Calculated properties

Mg3Zn4O7 [R3m, #160], R3m configuration, 43% heteroatomic pairs by SCAN (remark: doubtful: it includes the strain energy of another functional's geometry) -> total energy minus that of the R3m configuration in which 29% of pairs are unlike -3.050 meV atom⁻¹